DFT results

Task: estimate the r2SCAN result for bulk BP (F-43m) in which Te substitutes for 3.12% of the P (N_Te = 1.3×10²¹ cm⁻³) (without spin-orbit coupling, periodic arrangement of neutral dopant atoms, undoped bulk r2SCAN cell dimensions) (remark: not checked against measurements).
Answer: band velocity at EF normalised to the undoped value after correction for band folding by the dopant array 0.99, band-unfolding weight on the Fermi surface 98 %, Te character of the band at the Fermi surface 5.3 % and pre-doping band weight on the replaced atom at EF 1.9 %

Q: What does LAK on r2SCAN geometries give for gallium-doped Zn2SnO4 (P4122) (Ga on 3.12% of Zn sites, 7.7 × 10²⁰ Ga atoms per cm³) (neutral dopant in a periodic supercell, site coordinated by 6 O, undoped r2SCAN lattice parameters, site symmetry 2, without SOC) (remark: not checked against measurements; another form is close in energy, and other methods may prefer it)?
A: The band velocity at EF normalised to the undoped value after correction for band folding by the dopant array is 1, the band-unfolding weight on the Fermi surface is 99 %, the Ga character of the band at the Fermi surface is 1.2 % and the pre-doping band weight on the replaced atom at EF is 0.6 %.

Q: What does TASK on r2SCAN geometries give for Te-doped GaAlAs2 (P-4m2, 1.4×10²¹ cm⁻³, 6.25% of As sites substituted) (ordered alloy, neutral dopants in a periodic supercell, undoped r2SCAN lattice parameters, without SOC) (remark: not checked against measurements)?
A: The band velocity at EF normalised to the undoped value after correction for band folding by the dopant array is 1, the band-unfolding weight on the Fermi surface is 98 %, the Te character of the band at the Fermi surface is 4.2 % and the pre-doping band weight on the replaced atom at EF is 2.5 %.

Q: What does TASK on r2SCAN geometries give for heavily selenium-doped SnO2 (P42/mnm) with 1.04% oxygen-site substitution (5.7×10²⁰ cm⁻³) (neutral-dopant supercell, cell held at the pristine r2SCAN lattice, mirror-only site symmetry, spin-orbit coupling omitted) (remark: not checked against measurements; another form is close in energy, and other methods may prefer it)?
A: The folding-corrected conduction band slope dE/dk relative to the undoped band's, at the energy one electron per dopant would fill up to is 0.99, the Bloch spectral weight of the unfolded CB where EF would lie if each dopant donated one electron is 98 %, the fraction of conduction-band weight on selenium at the level one electron per dopant would fill to is 0.9 % and the projection of the pristine host conduction band onto the atom the dopant replaces, at the Fermi energy assuming one electron per dopant is 0.5 %.

Q: What does r2SCAN give for I-doped ZnSe (F-43m, 6.9×10²⁰ cm⁻³, 3.12% of Se sites substituted) (without spin-orbit coupling, periodic arrangement of neutral dopant atoms, undoped bulk r2SCAN cell dimensions) (remark: not checked against measurements)?
A: The band velocity at EF normalised to the undoped value after correction for band folding by the dopant array is 0.99, the band-unfolding weight on the Fermi surface is 97 %, the I character of the band at the Fermi surface is 1.1 % and the pre-doping band weight on the replaced atom at EF is 1.7 %.

Q: What does r2SCAN give for Cd-doped GaAlAs2 (P-4m2, 1.4×10²¹ cm⁻³, 12.5% of Al sites substituted) (ordered alloy, neutral dopants in a periodic supercell, undoped r2SCAN lattice parameters, without SOC) (remark: not checked against measurements; the mass is rough, as the band is strongly mixed)?
A: The band velocity at EF normalised to the undoped value after correction for band folding by the dopant array is 0.95.

Q: What does LAK on r2SCAN geometries give for Ga-doped InAs (F-43m, 2.8×10²⁰ cm⁻³, 1.56% of In sites substituted) (neutral dopant repeated periodically, cell clamped at the dopant-free r2SCAN+rVV10 lattice, SO coupling ignored) (remark: not checked against measurements)?
A: The folding-corrected conduction band slope dE/dk relative to the undoped band's, at the energy one electron per dopant would fill up to is 1, the Bloch spectral weight of the unfolded CB where EF would lie if each dopant donated one electron is 99 %, the fraction of conduction-band weight on gallium at the level one electron per dopant would fill to is 1.9 % and the projection of the pristine host conduction band onto the atom the dopant replaces, at the Fermi energy assuming one electron per dopant is 0.9 %.

Q: What does r2SCAN give for cubic In2O3 (space group Ia-3) in which S replaces 1.04% of the O atoms (4.8×10²⁰ cm⁻³) (without spin-orbit coupling, periodic arrangement of neutral dopant atoms, undoped bulk r2SCAN cell dimensions) (remark: not checked against measurements)?
A: The folding-corrected conduction band slope dE/dk relative to the undoped band's, at the energy one electron per dopant would fill up to is 1, the Bloch spectral weight of the unfolded CB where EF would lie if each dopant donated one electron is 99 %, the fraction of conduction-band weight on sulfur at the level one electron per dopant would fill to is 0.6 % and the projection of the pristine host conduction band onto the atom the dopant replaces, at the Fermi energy assuming one electron per dopant is 0.4 %.

Q: What does LAK on r2SCAN geometries give for SnO2 (P42/mnm) with Br on 1.04% of the O sites (5.7×10²⁰ cm⁻³) (periodic array of neutral dopants, at the undoped r2SCAN lattice, site symmetry mm2, no spin-orbit coupling) (remark: not checked against measurements; another form is close in energy, and other methods may prefer it)?
A: The band velocity at EF normalised to the undoped value after correction for band folding by the dopant array is 0.99, the band-unfolding weight on the Fermi surface is 97 %, the Br character of the band at the Fermi surface is 0.7 % and the pre-doping band weight on the replaced atom at EF is 0.4 %.

Task: estimate the HSE06 on r2SCAN geometries result for wurtzite CdSe (P63mc) with Br on 2.78% of the Se sites (4.9×10²⁰ cm⁻³) (periodic array of neutral dopants, at the undoped r2SCAN+rVV10 lattice, no spin-orbit coupling) (remark: not checked against measurements).
Answer: band velocity at EF normalised to the undoped value after correction for band folding by the dopant array 1, band-unfolding weight on the Fermi surface 98 %, Br character of the band at the Fermi surface 1.3 % and pre-doping band weight on the replaced atom at EF 1.5 %

Q: What does LAK on r2SCAN geometries give for C-doped AlP (F-43m, 7.6×10²⁰ cm⁻³, 3.12% of P sites substituted) (without spin-orbit coupling, periodic arrangement of neutral dopant atoms, undoped bulk r2SCAN cell dimensions) (remark: not checked against measurements)?
A: The band velocity at EF normalised to the undoped value after correction for band folding by the dopant array is 0.98, the band-unfolding weight on the Fermi surface is 97 %, the C character of the band at the Fermi surface is 2.2 % and the pre-doping band weight on the replaced atom at EF is 2.6 %.

Task: estimate the TASK on r2SCAN geometries result for Li-doped ZnTe (F-43m, 2.8×10²⁰ cm⁻³, 1.56% of Zn sites substituted) (neutral dopant repeated periodically, cell clamped at the dopant-free r2SCAN+rVV10 lattice, SO coupling ignored) (remark: not checked against measurements).
Answer: band velocity at EF normalised to the undoped value after correction for band folding by the dopant array 0.97, band-unfolding weight on the Fermi surface 96 %, Li character of the band at the Fermi surface 0.2 % and pre-doping band weight on the replaced atom at EF 0.3 %

Q: What does HSE06 on r2SCAN geometries give for Si-doped AlSb (F-43m, 5.4×10²⁰ cm⁻³, 3.12% of Sb sites substituted) (neutral dopant repeated periodically, cell clamped at the dopant-free r2SCAN+rVV10 lattice, SO coupling ignored) (remark: not checked against measurements)?
A: The band velocity at EF normalised to the undoped value after correction for band folding by the dopant array is 1, the band-unfolding weight on the Fermi surface is 99 %, the Si character of the band at the Fermi surface is 2.2 % and the pre-doping band weight on the replaced atom at EF is 2.7 %.

Q: What does HSE06 on r2SCAN geometries give for InAs (F-43m) with Hg on 3.12% of the In sites (5.6×10²⁰ cm⁻³) (periodic array of neutral dopants, at the undoped r2SCAN+rVV10 lattice, no spin-orbit coupling) (remark: not checked against measurements)?
A: The band velocity at EF normalised to the undoped value after correction for band folding by the dopant array is 1.01, the band-unfolding weight on the Fermi surface is 89 %, the Hg character of the band at the Fermi surface is 3.8 % and the pre-doping band weight on the replaced atom at EF is 0.8 %.

Task: estimate the TASK on r2SCAN geometries result for S-doped InN (P63mc, 2.78% of N sites substituted, 8.9×10²⁰ cm⁻³) (without spin-orbit coupling, periodic arrangement of neutral dopant atoms, undoped bulk r2SCAN cell dimensions) (remark: not checked against measurements).
Answer: band velocity at EF normalised to the undoped value after correction for band folding by the dopant array 1, band-unfolding weight on the Fermi surface 98 %, S character of the band at the Fermi surface 1.0 % and pre-doping band weight on the replaced atom at EF 1.7 %

Task: estimate the TASK on r2SCAN geometries result for Si3Ge (P-4m2) doped with lead to 7.5×10²⁰ cm⁻³ (2.08% of the silicon sites) (ordered-alloy crystal, periodically repeated neutral dopant, C2v site next to 2 Si and 2 Ge, fixed undoped r2SCAN cell, no spin–orbit coupling) (remark: not checked against measurements; another form is close in energy, and other methods may prefer it).
Answer: folding-corrected conduction band slope dE/dk relative to the undoped band's, at the energy one electron per dopant would fill up to 1, Bloch spectral weight of the unfolded CB where EF would lie if each dopant donated one electron 97 %, fraction of conduction-band weight on lead at the level one electron per dopant would fill to 2.7 % and projection of the pristine host conduction band onto the atom the dopant replaces, at the Fermi energy assuming one electron per dopant 1.5 %

Q: What does HSE06 on r2SCAN geometries give for hydrogen-doped anatase TiO2 (I41/amd), 3.12% O-site substitution, 1.8×10²¹ cm⁻³ (without spin-orbit coupling, periodic arrangement of neutral dopant atoms, undoped bulk r2SCAN cell dimensions) (remark: not checked against measurements)?
A: The band velocity at EF normalised to the undoped value after correction for band folding by the dopant array is 0.94, the band-unfolding weight on the Fermi surface is 95 %, the H character of the band at the Fermi surface is 0.0 % and the pre-doping band weight on the replaced atom at EF is 0.1 %.

Q: What does LAK on r2SCAN geometries give for cubic SrTiO3 (Pm-3m) with a 1.23% F fraction on the O sublattice (6.2×10²⁰ cm⁻³) (without spin-orbit coupling, periodic arrangement of neutral dopant atoms, undoped bulk r2SCAN cell dimensions) (remark: not checked against measurements; forms that distort the whole host were lower)?
A: The band velocity at EF normalised to the undoped value after correction for band folding by the dopant array is 0.97, the band-unfolding weight on the Fermi surface is 98 %, the F character of the band at the Fermi surface is 0.0 % and the pre-doping band weight on the replaced atom at EF is 0.0 %.

Q: What does HSE06 on r2SCAN geometries give for β-Ga2O3:V (C2/m) with [V] = 1.6×10²¹ cm⁻³ (4.17% of the Ga sites) (neutral dopant in a periodic supercell, site coordinated by 6 O, undoped r2SCAN lattice parameters, Cs site symmetry, without SOC) (remark: not checked against measurements)?
A: The folding-corrected conduction band slope dE/dk relative to the undoped band's, at the energy one electron per dopant would fill up to is 0.97, the Bloch spectral weight of the unfolded CB where EF would lie if each dopant donated one electron is 97 %, the fraction of conduction-band weight on vanadium at the level one electron per dopant would fill to is 1.0 % and the projection of the pristine host conduction band onto the atom the dopant replaces, at the Fermi energy assuming one electron per dopant is 2.1 %.

Task: estimate the LAK on r2SCAN+rVV10 geometries result for 2H-MoTe2 (P63/mmc) with Nb on 4.17% of the Mo sites (5.4×10²⁰ cm⁻³) (bulk layered crystal, periodic array of neutral dopants, at the undoped r2SCAN+rVV10 lattice, no spin-orbit coupling) (remark: not checked against measurements).
Answer: band velocity at EF normalised to the undoped value after correction for band folding by the dopant array 0.94, band-unfolding weight on the Fermi surface 81 %, Nb character of the band at the Fermi surface 5.3 % and pre-doping band weight on the replaced atom at EF 2.9 %

Q: What does HSE06 on r2SCAN geometries give for Zn2SnO4 (P4122) with 6.25% of the Zn sites occupied by Ga (1.5×10²¹ cm⁻³) (neutral dopant in a periodic supercell, site coordinated by 6 O, undoped r2SCAN lattice parameters, site symmetry 2, without SOC) (remark: not checked against measurements; another form is close in energy, and other methods may prefer it)?
A: The band velocity at EF normalised to the undoped value after correction for band folding by the dopant array is 1.03, the band-unfolding weight on the Fermi surface is 99 %, the Ga character of the band at the Fermi surface is 1.7 % and the pre-doping band weight on the replaced atom at EF is 1.1 %.

Task: estimate the r2SCAN result for Ge-doped AlSb (F-43m, 5.4×10²⁰ cm⁻³, 3.12% of Sb sites substituted) (neutral dopant repeated periodically, cell clamped at the dopant-free r2SCAN+rVV10 lattice, SO coupling ignored) (remark: not checked against measurements).
Answer: band velocity at EF normalised to the undoped value after correction for band folding by the dopant array 0.99, band-unfolding weight on the Fermi surface 97 %, Ge character of the band at the Fermi surface 4.0 % and pre-doping band weight on the replaced atom at EF 2.7 %

Q: What does TASK on r2SCAN geometries give for As-doped ZnO (P63mc, 1.39% of Zn sites substituted, 5.9×10²⁰ cm⁻³) (neutral-dopant supercell, cell held at the pristine r2SCAN lattice, mirror-only site symmetry, spin-orbit coupling omitted) (remark: not checked against measurements; another form is close in energy, and other methods may prefer it)?
A: The band velocity at EF normalised to the undoped value after correction for band folding by the dopant array is 0.95, the band-unfolding weight on the Fermi surface is 94 %, the As character of the band at the Fermi surface is 1.2 % and the pre-doping band weight on the replaced atom at EF is 0.7 %.

Q: What does r2SCAN give for heavily magnesium-doped 3C-SiC (F-43m) with 1.56% silicon-site substitution (7.6×10²⁰ cm⁻³) (without spin-orbit coupling, periodic arrangement of neutral dopant atoms, undoped bulk r2SCAN cell dimensions) (remark: not checked against measurements)?
A: The band velocity ratio to the undoped crystal, valence band, unfolded from the dopant superlattice, at the one-hole-per-dopant level is 0.82, the spectral weight remaining in the unfolded VB where the Fermi level would lie for one hole per dopant is 69 %, the valence-band weight on Mg at the depth one hole per dopant would empty the band to is 1.1 % and the undoped valence-band weight on the to-be-substituted atom at EF for a hole density equal to the dopant density is 0.4 %.